First-principles data

Calculations on AgInSe2 (P21) with MACE-MPA-0 (machine-learned potential) yield an incompressibility of 36 GPa. Experimentally, AgInSe2 (chalcopyrite, I-42d) has a bulk modulus of 42 GPa.
With PET-OMat-S (machine-learned potential), we obtain for Zr6MoWN12 (Cm) an incompressibility of 170 GPa.
Calculations on Hf3ZrNi4Ga2BiSb (C2) with PET-OMat-S (machine-learned potential) yield an incompressibility of 122 GPa.
Calculations on NbMo4 (Fmmm) with PBEsol yield an incompressibility of 258 GPa.